Simulation summary

1. GeSb₂Se₄, isolated sheet: DFT-PBE average in-plane Young's modulus of the sheet 77.09 N/m